Calculations on AgBi3O4Cl2 (Amm2) with r2SCAN yield an electron effective mass of 0.51 mₑ.